Calculated properties

Task: estimate the r²SCAN result for Cu as an interstitial at the interface of Si0.5Ge0.5 on Ge(001) (1.55×10¹⁴ per cm²) (remark: another sort of site lies lower; the alloy is an ordered stand-in).
Answer: energy relative to the main interface site (as an interstitial, in the interior of Ge) 0.39 eV, energy relative to the main interface site (in place of Ge, in the interior of Ge) -0.16 eV, energy relative to the main interface site (in place of Ge, in the second atomic layer of Ge) -0.08 eV, energy relative to the main interface site (as an interstitial, in the interface) 0.00 eV and energy relative to the main interface site (as an interstitial, in the interior of Si0.5Ge0.5) -0.02 eV